DFT results

[r²SCAN] S substituting for Ni at the Σ7 (321)[-111] symmetric tilt grain boundary in CsCl-type NiAl, most stable site, one solute atom per 0.92 nm²: shortest S-Ni distance from the solute = 2.30 Å, shortest S-Al distance from the solute = 2.38 Å, Q_Bader(S solute) = -1.47 e, Voronoi volume of the S solute = 14.1 Å^3
[r²SCAN] a-Ga-Zn-O (cation ratio Ga:Zn = 1:1), Ga atom (with a share of the trapped electrons; neighbours O at 1.80, 1.88 and 1.90 Å; nearest metal Zn at 2.56 Å; 1.65 Å from the defect) at an O vacancy (charge 0; the missing O was bonded to 1 Ga and 3 Zn; nearest metals Zn at 1.5 Å, Ga at 1.7 Å, Zn at 1.8 Å, Zn at 2.5 Å and Ga at 3.3 Å) (remark: such values missed their lab check; a learned potential made the glass; the sign means little, as η is near 1): ⁷¹Ga NMR quadrupolar coupling parameter C_Q = 17.5 MHz, η_Q = 0.94
[harmonic transition-state theory on rev-vdW-DF2] step from cyclo[C(CH2)CHCHCHCH]* and O* (initial state) to cyclo[C(CH)CHCHCHCH]* and OH* (final state) on the Ir(211) facet (remark: this method missed its lab check on barriers): log10 of the forward rate coefficient in s⁻¹ per surface site at 200 °C, for unit coverages of the reactants = -3.3, log10 of the forward rate coefficient in s⁻¹ per surface site at 300 °C, for unit coverages of the reactants = -0.5, log10 of the forward rate coefficient in s⁻¹ per surface site at 400 °C, for unit coverages of the reactants = 1.5, base-10 logarithm of the per-site reverse rate constant in s⁻¹ at 300 °C and unit coverages = 3.3
[B2GP-PLYP-D3(BJ)//ωB97X-D3(BJ)] O⁻ formation from gaseous CrO2Br by electron-induced ion-pair dissociation, leaving CrOBr⁺ (remark: not checked against measurements; the double hybrid and the other functionals disagree; spin-contaminated; a ground state's spin is unsure): thermodynamic threshold energy at 0 K = 13.29 eV
[optB88-vdW//rev-vdW-DF2] reaction Si2H6* → 2 SiH3* on Si-terminated MnP-type RhSi(011) (axes b < a < c) (remark: not checked against measurements): reaction energy for separately adsorbed reactants and products = -1.44 eV
[LAK on r²SCAN geometries] amorphous oxide with a metal composition of In:Ga:Zn = 4:1:1, O atom (bonded to 2 In, 1 Ga and 1 Zn at 1.91 to 2.15 Å), sample 2, generated by quenching, no defect introduced (remark: such values missed their lab check; a learned potential made the glass): electric quadrupole coupling constant C_Q of the O-17 nucleus = 2.91 MHz
[RPBE] a 2-atom Ta cluster on bare TiN(111), ending in Ti, lowest form found, unreacted with the surface (remark: the same calculation in r2SCAN+rVV10 missed its lab check; the program warned about an electronic state; the slab's magnetism may be an artefact): energy released per atom when isolated adatoms aggregate into the cluster (positive if exothermic) = 0.65 eV, adatom detachment energy (one atom, final state an isolated adatom) = 1.29 eV
[HSE] fluorine substituting for oxygen in amorphous indium gallium oxide with In:Ga = 1:5, on a host O site, original nearest neighbours Ga (1.85 Å), Ga (1.86 Å) and In (2.18 Å) (remark: a learned potential made the glass; not checked against measurements; one site in one model): ΔE_rxn of O vacancy filling (½F2 reference, charge 0 → +1, E_F = E_C, negative when favored) = -3.90 eV, ΔE_rxn of O vacancy filling (½F2 reference, charge +2 → +1, E_F = E_C, negative when favored) = -5.66 eV
[rev-vdW-DF2] CH2CHCHCH2O* on Rh(211): net Bader charge of the adsorbate = -0.48 e, adsorption-induced work function shift Δφ for a surface area of 1.07 nm² per adsorbate = -0.59 eV, largest harmonic frequency of the adsorbed species = 3079 cm-1
[HSE] cubic Y2O3 in #206, vacant yttrium site (Va_Y), charge +1, spin 1, on the Y site with 6 O at a mean 2.28 Å, about C1 symmetry, nucleus: O with 3 Y at 2.15 to 2.23 Å, 3.14 Å from the atom with the most spin (remark: the state is in doubt): ¹⁷O Fermi contact term = -3.26 MHz, ¹⁷O dipolar hyperfine coupling T (A∥ = a_iso + 2T) = -4.08 MHz, atomic spin population (Voronoi partitioning) = 0.048 electrons, local s-channel spin population (PAW-sphere projection) = 0.001 electrons, N_p↑ − N_p↓ in the atom's PAW sphere = 0.044 electrons
[harmonic transition-state theory on rev-vdW-DF2] reaction [CH3][N]1[Si]2[N]([CH3])[C]12[CH3]* → cyclo[C(CH3)(NCH3)N(CH3)Si]* on Ru(10-11) (remark: this method missed its lab check on barriers; a bond is so stretched that an adsorbate may be little more than its pieces; further bonds break past the saddle): log10 k_f(200 °C) in s⁻¹ = 11.9, log10 k_f(300 °C) in s⁻¹ = 12.5, log10 k_f(400 °C) in s⁻¹ = 12.9
[TASK] N vacancy near the interface, SiO2 on Si3N4, site in the amorphous Si3N4 film, 5.0 Å off interface 2, CN = 3 (Si) (remark: one site in one model; not converged with the cell's size; the same calculation in HSE06 missed its lab check): effective correlation energy U for defect charge q = -1 = 3.52 eV, effective correlation energy U for defect charge q = -2 = 0.44 eV